Computed values

With transition-state theory on HSE06-D3(BJ)//r2SCAN+rVV10 (no better than guessing on published processes), we obtain for the initial uptake of HfCl4 after the inhibitor ethanol (100 Pa; a layer with a one-molecule gap in each cell wherever it stays) on Cu with native oxide, represented by Cu₂O(100) bearing 5.6 bridging OH/nm², compared to a-SiO₂ bearing 4.1 OH/nm² (precursor at 10 Pa) (remark: r2SCAN+rVV10 missed its lab check on sticking probabilities; first steps on ideal surfaces, not a film's selectivity; one patch of a glass that a learned potential made; the limits are for a further step that takes 1 s or no time; the slab has a lower form; this approach missed its lab check on selectivity; uptake on oxidised Cu may be too low) a log₁₀ of uptake rate on oxidized Cu over SiO₂ (lower limit, 150 °C) of -1.7, a log₁₀ of uptake rate on oxidized Cu over SiO₂ (lower limit, 250 °C) of -2.2, a log₁₀ of uptake rate on oxidized Cu over SiO₂ (lower limit, 350 °C) of -2.5, an upper limit of the base-10 logarithm of the uptake rate on oxidised copper relative to SiO₂ at 150 °C of 0.0, an upper limit of the base-10 logarithm of the uptake rate on oxidised copper relative to SiO₂ at 250 °C of 0.0 and an upper limit of the base-10 logarithm of the uptake rate on oxidised copper relative to SiO₂ at 350 °C of 0.0.